Calculated properties

Compound	Space group	Case	Method	Remark	Result
4H-SiC	No. 186	P on the Si site neighboring a Si vacancy (P$_{Si}$–V$_{Si}$), Si(h) and Si(k) sites, total magnetization 2 μ_B (q = -1) and 1 μ_B (q = -2)	HISS + one-dimensional multiphonon theory with HSE06 coupling	from an extrapolated curve; such values missed their lab check badly, and real capture can be far faster	σ$_n$(T = 300 K) for direct multiphonon capture of an electron at a defect of charge -1 9.2e-21 cm²
2H-AlN	-	Ir on the Al site (Ir$_{Al}$), overall spin moment 3 μB when the defect charge is -1, 2 μB when it is -2	r2SCAN + one-dimensional multiphonon theory with HSE06 coupling	from an extrapolated curve; such values missed their lab check badly, and real capture can be far faster	σ$_n$(T = 300 K) for direct multiphonon capture of an electron at a defect of charge -1 5.2e-17 cm²
ordered Hf$_{0.5}$Zr$_{0.5}$O$_2$	No. 7	Si on the Hf site neighboring an O vacancy (Si$_{Hf}$–V$_{O}$), at an O site coordinated by 2 Hf and 1 Zr (mean distance 2.11 Å), magnetic moment 0 μB in charge state 0 and 1 μB in charge state -1, metastable configuration in charge state -1	r2SCAN + one-dimensional multiphonon theory with HSE06 coupling	it has rearranged away from the named sites; from an extrapolated curve; such values missed their lab check badly, and real capture can be far faster	σ$_n$(T = 300 K) for direct multiphonon capture of an electron at a defect of charge 0 4.2e-16 cm²
theta-Al$_2$O$_3$	No. 12	N on the O site (N$_{O}$), O site, CN = 3 (Al), d$_{avg}$ = 1.79 Å, M = 1 μB (q = 0), 0 μB (q = -1), metastable at q = -1	r2SCAN + one-dimensional multiphonon theory with HSE06 coupling	depends on where the coupling is taken; such values missed their lab check badly, and real capture can be far faster	σ$_n$(T = 300 K) for direct multiphonon capture of an electron at a defect of charge 0 5.5e-21 cm²
zinc-blende GaAs	F-43m	As on Ga's site next to a vacancy of Ga, net spin 1 μB at charge 0 and 0 μB at charge -1	DD-r2SCAN + one-dimensional multiphonon theory with HSE06 coupling	from an extrapolated curve; such values missed their lab check badly, and real capture can be far faster	direct nonradiative multiphonon hole capture cross section at room temperature, initial charge state -1 1.2e-14 cm²
zincite (ZnO)	-	N on the O site neighboring the H interstitial (N$_{O}$–H$_{i}$), net magnetization 1 μB (q = +1), 0 μB (q = 0), metastable geometry for q = 0	HSE06 + one-dimensional multiphonon theory	the carrier changes its orbital on the way; one vibration describes it poorly; from an extrapolated curve; near or past the s-wave limit, so it only shows fast capture; such values missed their lab check badly, and real capture can be far faster	direct nonradiative multiphonon hole capture cross section at room temperature, initial charge state 0 4.7e-14 cm²; direct nonradiative multiphonon hole capture cross section at T = 150 K, initial charge state 0 5.7e-14 cm²; direct nonradiative multiphonon hole capture cross section at T = 450 K, initial charge state 0 4.2e-14 cm²; direct multiphonon hole capture coefficient at room temperature for the defect in charge state 0 4.2e-07 cm³/s; activation energy of the hole capture cross section near 300 K for charge state 0 -0.01 eV
diamond cubic Si	Fd-3m	Al on Si's site next to interstitial Fe, net spin 4 μB at charge +1 and 3 μB at charge 0	r2SCAN + one-dimensional multiphonon theory with HSE06 coupling	one charge would lose its carrier to a band; the carrier changes its orbital on the way; such values missed their lab check badly, and real capture can be far faster	direct nonradiative multiphonon hole capture cross section at room temperature, initial charge state 0 1e-16 cm²
wurtzite GaN	P63mc	In on Ga's site next to interstitial N, net spin 1 μB at charge +2 and 2 μB at charge +1	r2SCAN + one-dimensional multiphonon theory with HSE06 coupling	the pair isn't bound at some charges; one charge would lose its carrier to a band; other routes probably dominate; such values missed their lab check badly, and real capture can be far faster	σ$_n$(T = 300 K) for direct multiphonon capture of an electron at a defect of charge +2 8.2e-22 cm²
cubic In$_2$O$_3$	-	Mg on the In site (Mg$_{In}$), In site, CN = 6 (O), d$_{avg}$ = 2.19 Å, M = 1 μB (q = 0), 0 μB (q = -1), metastable at q = -1	DD-r2SCAN + one-dimensional multiphonon theory with HSE06 coupling	the same atoms are lower as another defect; such values missed their lab check badly, and real capture can be far faster	σ$_n$(T = 300 K) for direct multiphonon capture of an electron at a defect of charge 0 1.1e-18 cm²